Calculated properties

## Ti4ZnCoN2 [Amm2]
hybrid DFT (HSE06) results
remark: doubtful: the cell and its end members may not have kept one structure
energy of mixing from Ti2ZnN and Ti2CoN in the Cmcm structure: -1.289 meV/atom